GGA-PBEsol run on Na4HF3 in No. 221 finished: theoretical largest spacing between adjacent energy levels near the Fermi level = 5.155 eV, theoretical gap between the highest occupied and lowest unoccupied levels = 5.155 eV